Q: What does r2SCAN give for Co2Ru2Ir5 (P-1)?
A: The ΔE_f is 0.0 eV per atom.

Task: estimate the r2SCAN+rVV10 result for Cs3ZnBr5 (I4/mcm, #140).
Answer: conduction-band density-of-states effective mass 0.41 m0, conduction-band effective DOS at 300 K 6.5e+18 cm⁻³, energy offset of the second conduction band from the first 0.87 eV, m_h* 4.6 m0, m_h* (DOS) 11 m0 and effective density of states for holes at T = 300 K 9.3e+20 cm⁻³

Task: estimate the r2SCAN result for Ag3VCl2F6 (C2/m, #12).
Answer: theoretical band gap E_g 0.6 eV

Q: What does r2SCAN give for YRh4Al8 (I4/mmm, #139)?
A: The Re ε_r at 633 nm wavelength is -8.4 and the ε_2 at 633 nm is 9.9.

Q: What does r2SCAN give for Pd4CuSn (C2/m)?
A: The absorptive part of the interband relative permittivity at 3 eV is 9.0 and the absorptive part of the interband relative permittivity at 5 eV is 5.3.

Task: estimate the r2SCAN+rVV10 result for CsNaPbCl6 (P312, #149).
Answer: volume 35 Å^3/atom

Q: What does r2SCAN shifted to the HSE06 gap give for half-Heusler LuAuSn?
A: The direct absorption coefficient at 589 nm is 47 per μm and the limiting efficiency of a 0.5-micrometre-thick solar cell based on the direct absorption spectrum is 0.1 %.

Task: estimate the r2SCAN result for Ba2AlTe3O12 (R-3m, #166).
Answer: principal EFG component V_zz at the Ba site -0.60 ×10²¹ V/m², asymmetry parameter of the electric field gradient at Ba 0.00, magnitude of e²qQ/h at the Ba site 3.40 MHz, highest ν_NQR(Ba) 1.70 MHz, principal EFG component V_zz at the Al site 0.25 ×10²¹ V/m² and asymmetry parameter of the electric field gradient at Al 0.00

Task: estimate the HSE06 result for C12H10CoN6O6 (P2_1/c, #14).
Answer: theoretical band gap E_g 3.8 eV

Q: What does r2SCAN give for CaLa2InC (P4/mmm, #123)?
A: The shortest Ca–C bond length is 2.56 Å, the shortest La–C bond length is 2.60 Å and the shortest La–In bond length is 3.65 Å.

Q: What does r2SCAN give for MgZn4Al2 (I4/mmm, #139)?
A: The avg. Bader charge (Mg) is 1.55 e, the avg. Bader charge (Zn) is -0.72 e and the avg. Bader charge (Al) is 0.67 e.

Q: What does r2SCAN give for Ni2PdP (Cmcm)?
A: The Re ε_r at 633 nm wavelength is -4.2 and the ε_2 at 633 nm is 17.